Calculated properties

PBEsol+SOC predicts that MoWB (P4/mbm, #127) has an average DOS within approximately ±0.4 eV of the Fermi level of 0.579 states/eV per atom. vdW-DF gives Ti3Co2Ni (C2/c, #15) (-0.75% uniaxial deformation along [001]) an average DOS within approximately ±0.4 eV of the Fermi level of 0.744 states/eV per atom. DFT-HSE06 predicts that Fe3Cu5 (P2/m, #10) (at 4 GPa) (remark: doubtful: the run may have ended in a false, metastable or unconverged electronic or spin state) has an average DOS within approximately ±0.4 eV of the Fermi level of 0.316 states/eV per atom and a largest single-site spin moment (m_max) of 3.331 μ_B. DFT-PBEsol gives Ti4RuFe3 (I4/mmm) (-2.25% biaxial strain in the (001) plane, other dimensions held) an average DOS within approximately ±0.4 eV of the Fermi level of 0.449 states/eV per atom, an E_strain of 24.04 meV/atom and a direction-averaged in-plane stress σip (positive for tension) of -13.13 GPa.